Computed values

Calculations on cesium magnesium bromide in P6_3/mmc with r2SCAN+rVV10 and r2SCAN yield a Frohlich constant for electrons of 3.03, a polaron binding energy E_pol (electron) of 56 meV, an electron polaron effective mass of 0.58 m₀, a hole–LO-phonon Fröhlich coupling α_h of 6.32 and an average LO phonon energy of 18 meV.

Calculations on Ba2CrN3 in P-1 with DFT (r2SCAN) yield a calculated minimum direct band gap of 0.80 eV.

With DFT (r2SCAN), we obtain for ScAsO3 in R3m (remark: signs depend on the cell's orientation) a second-order nonlinear coefficient d33 of 6.22 pm/V, a second-order nonlinear coefficient d22 of 6.13 pm/V and a second-order nonlinear coefficient d31 of -1.23 pm/V.

With HSE06 + SOC, we obtain for electrons in SrGa2Te4 in I422 a thermopower at 300 K for a doping level of 1e+18 cm⁻³ of -300 uV/K, a thermopower at 300 K for a doping level of 1e+19 cm⁻³ of -125 uV/K and a thermopower at 300 K for a doping level of 1e+20 cm⁻³ of -33 uV/K.

With r2SCAN+U, we obtain for elpasolite CrKCs2F6 an rms vibrational amplitude of cesium along a single axis at T = 298 K of 0.129 angstrom, an rms vibrational amplitude of potassium along a single axis at T = 298 K of 0.109 angstrom, an rms vibrational amplitude of chromium along a single axis at T = 298 K of 0.090 angstrom and an rms vibrational amplitude of fluorine along a single axis at T = 298 K of 0.140 angstrom.

With r2SCAN+rVV10, we obtain for CaSr3Te4 in Cmmm an rms displacement of Te along the a axis at 298 K of 0.104 angstrom, an rms displacement of Te along the b axis at 298 K of 0.104 angstrom and a Te c-axis RMS displacement at 298 K of 0.104 angstrom.

With r2SCAN + SOC, we obtain for CoNbSi in Pnma (remark: The undoped crystal's own electrons and holes change the coefficient by 10 μV/K or more up to 10²¹ per cm³ at 300 K, up to 10²¹ at 600 K and up to 10²¹ at 900 K, and the second set's often at heavier doping and lower temperature too. Those values, of which some even have their sign reversed, hang on the overlap, and on giving electrons and holes the same relaxation time) an undoped a-axis Seebeck coefficient at 300 K of 26 uV/K, an undoped a-axis Seebeck coefficient at 600 K of 19 uV/K, an undoped a-axis Seebeck coefficient at 900 K of 1 uV/K, an intrinsic S_bb(300 K) of 1 uV/K, an intrinsic S_bb(600 K) of -7 uV/K and an intrinsic S_bb(900 K) of -7 uV/K.

Calculations on electron transport in TaAg3S4 in P-43m with r2SCAN + SOC yield a max. power factor/τ (T = 300 K) of 13 ×10¹⁰ W/(m K² s), a max. power factor/τ (T = 600 K) of 21 ×10¹⁰ W/(m K² s) and a max. power factor/τ (T = 900 K) of 23 ×10¹⁰ W/(m K² s).

Calculations on Ba2ZnTeO6 in Fm-3m (at 600 K) with DFT (r2SCAN) yield a 50% thermal conductivity accumulation frequency at 100 nm grain size of 84 cm⁻¹ and a 90% thermal conductivity accumulation frequency at 100 nm grain size of 524 cm⁻¹.

Calculations on K2PtSe2 in Immm with r2SCAN+rVV10 and r2SCAN yield a Frohlich constant for electrons of 1.61, a polaron binding energy E_pol (electron) of 32 meV, an electron polaron effective mass of 0.75 m₀, a hole–LO-phonon Fröhlich coupling α_h of 2.76, an E_b (hole polaron) of 55 meV and an effective mass of the hole polaron of 3.2 m₀.

Calculations on SnKPS4 in P2_1/c with DFT (r2SCAN) yield an rms vibrational amplitude of potassium along a single axis at T = 298 K of 0.216 angstrom, an rms vibrational amplitude of tin along a single axis at T = 298 K of 0.151 angstrom, an rms vibrational amplitude of phosphorus along a single axis at T = 298 K of 0.136 angstrom and an rms vibrational amplitude of sulfur along a single axis at T = 298 K of 0.165 angstrom.

Calculations on p-type carriers in BiCaO3 in R3 with r2SCAN + SOC (remark: The holes are so heavy that they may hop rather than move in bands, which the calculation assumes) yield a thermopower at 600 K for a doping level of 1e+18 cm⁻³ of 811 uV/K, a thermopower at 600 K for a doping level of 1e+19 cm⁻³ of 612 uV/K, a thermopower at 600 K for a doping level of 1e+20 cm⁻³ of 414 uV/K and a thermopower at 600 K for a doping level of 1e+21 cm⁻³ of 216 uV/K.

Calculations on Zn2GeTe4 in I-42m (evaluated at temperature T = 600 K) with r2SCAN+rVV10 yield an a-axis lattice thermal conductivity of 1.9 W/mK, a lattice thermal conductivity κ_l in the b direction of 1.9 W/mK and a LTC along the c-axis of 2.6 W/mK.

Calculations on AlCaLiN2 in P2_1/c with DFT (r2SCAN) yield a gravimetric heat capacity at constant volume (298 K) of 0.868 J/g·K.

Calculations on VCa2N3 in C2/c with DFT (r2SCAN) yield a gravimetric heat capacity at constant volume (298 K) of 0.655 J/g·K.

Calculations on AgInSeS in I212121 with r2SCAN+rVV10 yield an average self-force constant of Ag of 48 N/m, an average self-force constant of In of 148 N/m, an average self-force constant of Se of 123 N/m and an average self-force constant of S of 129 N/m.

With DFT (r2SCAN), we obtain for Pr2O2S in P-3m1 (at 300 K) a κ_lat of 14 W/mK, a κ_L (isotopically pure) of 14 W/mK, a phonon thermal conductivity for a grain size of 100 nm of 7.6 W/mK, a lattice component of thermal diffusivity of 7.5 mm²/s, a C_V of 1.87 MJ/(m³ K) and a heat-capacity-weighted phonon–phonon linewidth in per cent of frequency of 1.2.

With DFT (r2SCAN), we obtain for Gd(SO4)(OH) in P21/c a vibrational free energy at 50 K of 116 meV per atom, a vibrational free energy at 100 K of 114 meV per atom, a vibrational free energy at 200 K of 106 meV per atom, a vibrational free energy at 298 K of 91 meV per atom, a vibrational free energy at 600 K of 17 meV per atom and a vibrational free energy at 1000 K of -131 meV per atom.

Calculations on Mg2FeTaO6 in R3 (at 300 K) with r2SCAN+U yield a κ_lat of 7.8 W/mK, a κ_L (isotopically pure) of 7.8 W/mK, a phonon thermal conductivity for a grain size of 100 nm of 4.3 W/mK, a lattice component of thermal diffusivity of 2.6 mm²/s, a C_V of 2.93 MJ/(m³ K) and a heat-capacity-weighted phonon–phonon linewidth in per cent of frequency of 1.7.

Calculations on p-type carriers in BaSr2P2O8 in R-3m with r2SCAN + SOC yield a thermopower at 300 K for a doping level of 1e+18 cm⁻³ of 778 uV/K, a thermopower at 300 K for a doping level of 1e+19 cm⁻³ of 580 uV/K, a thermopower at 300 K for a doping level of 1e+20 cm⁻³ of 384 uV/K and a thermopower at 300 K for a doping level of 1e+21 cm⁻³ of 199 uV/K.

Calculations on tin disulfide in R-3m (evaluated at temperature T = 600 K) with r2SCAN+rVV10 yield a cubic anharmonic force as a percentage of the harmonic force at classical thermal displacements of 22, a percentage contribution of four-phonon processes to the scattering of heat-carrying phonons of 8 and a percent of lattice heat conduction due to interband phonon tunneling of 3.

With HSE06 + SOC, we obtain for CuAu-type copper indium telluride an intrinsic thermopower at 300 K of -610 uV/K, an intrinsic thermopower at 600 K of -315 uV/K and an intrinsic thermopower at 900 K of -218 uV/K.

With r2SCAN+rVV10, we obtain for MnLa2BaSe5 in I4/mcm a gravimetric heat capacity at constant volume (298 K) of 0.251 J/g·K.

With hybrid DFT (HSE06), we obtain for Co3Sb4O6F6 in R3 an optical dielectric constant of 3.41, a refractive index of 1.85, a birefringence of 0.001, an optical reflectivity at photon energies below E_g of 0.089 and an electronic part of the polarisability (α_el) of 29.1 Å³ per formula unit.

With DFT (r2SCAN), we obtain for Mg3PdO8B2 in C2/m (evaluated at temperature T = 600 K) a κ_L along a in a single 100 nm grain of 3.8 W/mK, an intragranular κ_lat along the b axis (grain size 100 nm) of 14 W/mK and a single-grain lattice thermal conductivity κ_l (c axis, 100 nm grain) of 7.9 W/mK.

Calculations on double perovskite NbGaCa2O6 with DFT (r2SCAN) yield an average self-force constant of Ca of 122 N/m, an average self-force constant of Ga of 253 N/m, an average self-force constant of Nb of 493 N/m and an average self-force constant of O of 198 N/m.

Calculations on FeIn2S4 in I-42m (at 600 K) with r2SCAN+rVV10 yield a phonon frequency at which cumulative κ_lat reaches 50% of the total of 39 cm⁻¹ and a phonon frequency at which cumulative κ_lat reaches 90% of the total of 74 cm⁻¹.

Calculations on MnZrP in Pnma with DFT (r2SCAN) yield an average linear thermal expansion coefficient at 300 K of 10.8 ×10⁻⁶ K⁻¹, a linear thermal expansivity α averaged over the range 300–1000 K of 12.1 ×10⁻⁶ K⁻¹, a mean linear CTE at 300 K (full QHA) of 11.5 ×10⁻⁶ K⁻¹, an electronic thermal expansion coefficient α_el of 0.4 ×10⁻⁶ K⁻¹, a Grüneisen parameter γ at 300 K of 1.87 and a (∂P/∂T)_V at 300 K of 4.7 MPa/K.

Calculations on ZrIn3Y3Te8 in R-3m with r2SCAN+rVV10 yield an rms vibrational amplitude of yttrium along a single axis at T = 0 K of 0.043 angstrom, an rms vibrational amplitude of indium along a single axis at T = 0 K of 0.051 angstrom, an rms vibrational amplitude of zirconium along a single axis at T = 0 K of 0.043 angstrom and an rms vibrational amplitude of tellurium along a single axis at T = 0 K of 0.040 angstrom.

With DFT (r2SCAN), we obtain for lead titanate in P2_1/m (evaluated at temperature T = 300 K) a κ_L along a in a single 100 nm grain of 1.8 W/mK, an intragranular κ_lat along the b axis (grain size 100 nm) of 3.3 W/mK and a single-grain lattice thermal conductivity κ_l (c axis, 100 nm grain) of 1.2 W/mK.

With HSE06 + SOC, we obtain for electrons in La2O2Se in P-3m1 a thermopower at 300 K for a doping level of 1e+18 cm⁻³ of -521 uV/K, a thermopower at 300 K for a doping level of 1e+19 cm⁻³ of -325 uV/K, a thermopower at 300 K for a doping level of 1e+20 cm⁻³ of -148 uV/K and a thermopower at 300 K for a doping level of 1e+21 cm⁻³ of -59 uV/K.

With r2SCAN + SOC, we obtain for InSbS4 in P2/m (remark: The undoped crystal's own electrons and holes change the coefficient by 10 μV/K or more up to 10¹⁸ per cm³ at 600 K and up to 10¹⁹ at 900 K, and the second set's often at heavier doping and lower temperature too. Those values, of which some even have their sign reversed, hang on the gap, and on giving electrons and holes the same relaxation time. r2SCAN usually makes a gap too narrow. HSE06 gives these bands a gap of 1.13 eV) an intrinsic thermopower at 300 K of -133 uV/K, an intrinsic thermopower at 600 K of -124 uV/K and an intrinsic thermopower at 900 K of -151 uV/K.